Computed values

According to PBE, CoPtCu (P3m1) (+4.5% biaxial strain in the (0001) plane) has an electronic density of states near the Fermi level (within about 0.2 eV) of 1.138 states/eV per atom, an average Fermi velocity of 2.992 10⁵ m/s, a spin polarization around the Fermi energy of -65.56 %, a maximum site-projected spin moment of 1.838 μB, a ΔE vs. the undeformed cell of 55.52 meV/atom and an average in-plane normal stress (+ tensile, − compressive) of 13.07 GPa.